Simulation summary

| Formula | Space group | Case | Functional | Remark | Surface energy [J/m²] |
|---|---|---|---|---|---|
| Al5 Au1 Pt1 Sr1 (100) | Imm2, No. 44 | 10.3 Å film | PET-OMAD-S (machine-learned potential) | - | 1.11 |
| Cu1 La1 Se3 Sr1 (010) | P21/m, No. 11 | 4.1 Å film | DFT (r2SCAN) | - | 0.56 |
| Al1 N2 Ta1 (11-20) | P3m1, No. 156 | 4.7 Å film | PET-OMat-S (machine-learned potential) | - | 1.68 |
| Cu2Al | Cmcm | (001) surface, 6.4 Å film | DFT-PBEsol | - | 1.37 |
| Sb2 Zn1 (001) | P43212, No. 96 | 10.5 Å film | DFT (r2SCAN) | - | 0.32 |
| Mo1 Nb1 W4 (010) | Amm2, No. 38 | 7.9 Å film | PET-MAD-S 1.6 (machine-learned potential) | - | 3.83 |
| As2 Co1 Hf1 Y1 (11-20) | P63mc, No. 186 | 8.0 Å film | hybrid DFT (HSE06) | doubtful: it includes the strain energy of another functional's geometry | 1.71 |
| monazite-type SrSeO4 (001) | - | 6.9 Å film | hybrid DFT (HSE06) | - | 0.33 |
| Be1 Te2 Zn1 (010) | Pna21, No. 33 | 16.5 Å film | MACE-MPA-0+D3(BJ) (machine-learned potential) | - | 0.47 |
| Cu1 Ga1 Se3 Zn1 (010) | Cm, No. 8 | 7.9 Å film | r²SCAN+rVV10 | doubtful: it includes the strain energy of another functional's geometry | 0.52 |
| Hf2Ru6C | Fm-3m | (111) surface, 13.7 Å film | DFT-PBEsol | - | 2.82 |
| Hf2WSi2 | P4/mbm | (100) surface, 6.6 Å film | r²SCAN+SOC | doubtful: it includes the strain energy of another functional's geometry | 2.79 |